Calculated properties

Ce-doped o-HfO2 (Pca2₁) at 12.5% of the cation sites, with the dopants layered in successive adjacent cation planes perpendicular to a, stress-free, Hf28Ce4O64 cell, single domain, axis 1 the long one and 3 along the polarization as counted from fluorite by DFT-PBEsol (remark: not checked against measurements) => C44 86 GPa, C55 83 GPa, C66 119 GPa
ZrO2 (polar orthorhombic, Pca2_1) co-doped with Gd on 6.25% and Si on 3.12% of cation sites, with charge-compensating vacancies on 1.56% of the O sublattice, stress-free, one quasi-random Zr29Gd2SiO63 cell, single domain, axis 1 the long one and 3 along the polarization as counted from fluorite by r²SCAN+rVV10 (remark: not checked against measurements) => C44 69 GPa, C55 63 GPa, C66 100 GPa
Pca2₁ ZrO2 with 3.12% Mg on cation sites, compensated by vacancies on 1.56% of O sites, (111) film at 0% biaxial strain, one quasi-random Zr31MgO63 cell, single domain, axis 1 the long one and 3 along the polarization as counted from fluorite by r²SCAN+rVV10 (remark: not checked against measurements) => C44 81 GPa, C55 79 GPa, C66 115 GPa
Pca2₁ ZrO2 with 6.25% Y on cation sites, compensated by vacancies on 1.56% of O sites, (001) film at 0% biaxial strain, one quasi-random Zr30Y2O63 cell, single domain, axis 1 the long one and 3 along the polarization as counted from fluorite by DFT (LDA) (remark: not checked against measurements) => C44 80 GPa, C55 80 GPa, C66 114 GPa
ZrO2 (Pca2₁) doped with Ge at 6.25% of the cation sublattice, (001) film at -3% biaxial strain, one quasi-random Zr30Ge2O64 cell, single domain, axis 1 the long one and 3 along the polarization as counted from fluorite by DFT-r2SCAN (remark: not checked against measurements) => C44 87 GPa, C55 87 GPa, C66 136 GPa
Pca2₁ ZrO2 with 18.8% Fe on cation sites, compensated by vacancies on 4.69% of O sites, stress-free, one quasi-random Zr26Fe6O61 cell, single domain, axis 1 the long one and 3 along the polarization as counted from fluorite by DFT-r2SCAN (remark: not checked against measurements) => C44 64 GPa, C55 39 GPa, C66 77 GPa
Pca2₁ ZrO2 with 3.12% Sr on cation sites, compensated by vacancies on 1.56% of O sites, (111) film at -1% biaxial strain, one quasi-random Zr31SrO63 cell, single domain, axis 1 the long one and 3 along the polarization as counted from fluorite by DFT (LDA) (remark: not checked against measurements) => C44 85 GPa, C55 89 GPa, C66 120 GPa
HfO2 (polar orthorhombic, Pca2_1) co-doped with La on 6.25% and Ce on 3.12% of cation sites, with charge-compensating vacancies on 1.56% of the O sublattice, stress-free, one quasi-random Hf29La2CeO63 cell, single domain, axis 1 the long one and 3 along the polarization as counted from fluorite by DFT-r2SCAN (remark: not checked against measurements) => C44 88 GPa, C55 74 GPa, C66 112 GPa
ZrO2 (Pca2₁) doped with Ti at 6.25% of the cation sublattice, (001) film at +2% biaxial strain, one quasi-random Zr30Ti2O64 cell, single domain, axis 1 the long one and 3 along the polarization as counted from fluorite by DFT-PBEsol (remark: not checked against measurements) => C44 73 GPa, C55 53 GPa, C66 88 GPa
polar orthorhombic (Pca21) HfO2 with Y on 6.25% of the cation sites, compensating vacancies on 1.56% of the O sites and uncompensated vacancies on 3.12% of the O sites, stress-free, one quasi-random Hf30Y2O61 cell, single domain, axis 1 the long one and 3 along the polarization as counted from fluorite by DFT-PBEsol (remark: not checked against measurements; an electronic state is unsure) => C44 86 GPa, C55 82 GPa, C66 118 GPa
polar orthorhombic (Pca21) Hf0.5Zr0.5O2 with Ca on 3.12% of the cation sites and compensating vacancies on 1.56% of the O sites, (001) film at +2% biaxial strain, one quasi-random Zr16Hf15CaO63 cell, single domain, axis 1 the long one and 3 along the polarization as counted from fluorite by DFT-PBEsol (remark: not checked against measurements) => C44 77 GPa, C55 63 GPa, C66 94 GPa
polar orthorhombic HfO2 (No. 29) with 3.12% of the anions replaced by N and 1.56% of the O sites vacant to balance charge, (111) film at 0% biaxial strain, Hf32O61N2 cell, single domain, axis 1 the long one and 3 along the polarization as counted from fluorite by r²SCAN+rVV10 (remark: not checked against measurements) => C44 93 GPa, C55 93 GPa, C66 130 GPa
Hf0.5Zr0.5O2 (Pca2₁) doped with Si at 6.25% of the cation sublattice, (111) film at -1% biaxial strain, one quasi-random Hf15Zr15Si2O64 cell, single domain, axis 1 the long one and 3 along the polarization as counted from fluorite by DFT (LDA) (remark: not checked against measurements) => C44 81 GPa, C55 65 GPa, C66 111 GPa
Pca2₁ HfO2 with 6.25% Sr on cation sites, compensated by vacancies on 3.12% of O sites, (111) film at 0% biaxial strain, one quasi-random Hf30Sr2O62 cell, single domain, axis 1 the long one and 3 along the polarization as counted from fluorite by r²SCAN+rVV10 (remark: not checked against measurements) => C44 92 GPa, C55 82 GPa, C66 113 GPa
Pca2₁ ZrO2 with 6.25% Gd on cation sites, compensated by vacancies on 1.56% of O sites, (001) film at -3% biaxial strain, one quasi-random Zr30Gd2O63 cell, single domain, axis 1 the long one and 3 along the polarization as counted from fluorite by r²SCAN+rVV10 (remark: not checked against measurements) => C44 72 GPa, C55 85 GPa, C66 129 GPa
Pca2₁ ZrO2 with 3.12% Ca on cation sites, compensated by vacancies on 1.56% of O sites, stress-free, one quasi-random Zr31CaO63 cell, single domain, axis 1 the long one and 3 along the polarization as counted from fluorite by DFT-PBEsol (remark: not checked against measurements) => C44 77 GPa, C55 76 GPa, C66 108 GPa
polar orthorhombic (Pca21) ZrO2 with Al on 12.5% of the cation sites and Ta on 12.5% of the cation sites, stress-free, one quasi-random Zr24Al4Ta4O64 cell, single domain, axis 1 the long one and 3 along the polarization as counted from fluorite by r²SCAN+rVV10 (remark: not checked against measurements) => C44 72 GPa, C55 50 GPa, C66 89 GPa
Pca2₁ ZrO2 with 12.5% Bi on cation sites, compensated by vacancies on 3.12% of O sites, stress-free, one quasi-random Zr28Bi4O62 cell, single domain, axis 1 the long one and 3 along the polarization as counted from fluorite by DFT-HSE06 (remark: not checked against measurements) => C44 75 GPa, C55 45 GPa, C66 88 GPa
Pca2₁ Hf0.5Zr0.5O2 with 6.25% Ca on cation sites, compensated by vacancies on 3.12% of O sites, stress-free, one quasi-random Hf15Zr15Ca2O62 cell, single domain, axis 1 the long one and 3 along the polarization as counted from fluorite by r²SCAN+rVV10 (remark: not checked against measurements) => C44 84 GPa, C55 77 GPa, C66 108 GPa
Hf0.5Zr0.5O2 (Pca2₁) doped with Te at 12.5% of the cation sublattice, stress-free, one quasi-random Hf14Zr14Te4O64 cell, single domain, axis 1 the long one and 3 along the polarization as counted from fluorite by DFT-HSE06 (remark: not checked against measurements) => C44 92 GPa, C55 88 GPa, C66 91 GPa
Pca2₁ Hf0.5Zr0.5O2 with 6.25% Cr on cation sites, compensated by vacancies on 1.56% of O sites, stress-free, one quasi-random Hf15Zr15Cr2O63 cell, single domain, axis 1 the long one and 3 along the polarization as counted from fluorite by r²SCAN+rVV10 (remark: not checked against measurements) => C44 88 GPa, C55 80 GPa, C66 123 GPa
Pca2₁ Hf0.5Zr0.5O2 with 18.8% Dy on cation sites, compensated by vacancies on 4.69% of O sites, stress-free, one quasi-random Hf13Zr13Dy6O61 cell, single domain, axis 1 the long one and 3 along the polarization as counted from fluorite by DFT (LDA) (remark: not checked against measurements; the polar phase is strongly distorted; a more distorted form of the stress-free polar phase is lower) => C44 59 GPa, C55 60 GPa, C66 80 GPa
polar orthorhombic Hf0.5Zr0.5O2 with both Sn substitution (6.25% of cation sites) and uncompensated O-site vacancies (3.12% of O sites), stress-free, one quasi-random Hf15Zr15Sn2O62 cell, single domain, axis 1 the long one and 3 along the polarization as counted from fluorite by DFT-HSE06 (remark: not checked against measurements) => C44 85 GPa, C55 77 GPa, C66 106 GPa
Y,Ta-codoped polar orthorhombic Hf0.5Zr0.5O2 (Pca2₁) with 6.25% Y and 6.25% Ta on the cation sites, (001) film at -2% biaxial strain, one quasi-random Hf14Zr14Y2Ta2O64 cell, single domain, axis 1 the long one and 3 along the polarization as counted from fluorite by DFT (LDA) (remark: not checked against measurements) => C44 91 GPa, C55 103 GPa, C66 151 GPa